Calculated properties

formula	symmetry	theory	relative change in magnetic moment per unit volumetric strain, (dM/M)/(dV/V)	B [GPa]
hexagonal intermetallic Y2CoAl3	P63/mmc	DFT (r2SCAN)	2.20	86.9